Simulation summary

Crystal; Symmetry; System; Functional; Remark; Result
amorphous In-Ga-Zn oxide (In:Ga:Zn = 10:1:1); -; "O atom (bonded to 2 In and 1 Ga; 3.16 Å from the defect) at an O vacancy with one H 2.7 Å away (charge -1; as H on metal; the missing O was bonded to 3 In; the metals nearest to the vacant site are Ga at 1.6 Å, In at 2.1 Å, In at 2.1 Å, In at 2.2 Å and In at 3.9 Å)"; LAK on r2SCAN geometries; "such values missed their lab check; a learned potential made the glass; it may ionize in a larger cell; metals trap two of the electrons, and in HSE06 such forms are almost never as stable as charge +1"; ¹⁷O quadrupolar coupling constant C_Q 6.00 MHz
α-quartz silica; P3221; Ga_Si-B_Si pair, energetically preferred configuration in each charge state; HSE06 hybrid DFT; "the pair may not be bound; not checked against measurements"; "change in defect formation energy at -1.5% volumetric strain under hydrostatic deformation, charge state -2, Fermi level at the VBM -18 meV; change in defect formation energy at +1.5% volumetric strain under hydrostatic deformation, charge state -2, Fermi level at the VBM 12 meV; formation energy at -2% (001) biaxial strain relative to the unstrained crystal, charge state -2, Fermi level at the valence band maximum -9 meV; formation energy at +2% (001) biaxial strain relative to the unstrained crystal, charge state -2, Fermi level at the valence band maximum -23 meV; ΔE_form (-1% strain, uniaxial stress ∥ [100], q = -2, EF at VBM, most stable orientation) -24 meV; ΔE_form (+1% strain, uniaxial stress ∥ [100], q = -2, EF at VBM, most stable orientation) -47 meV"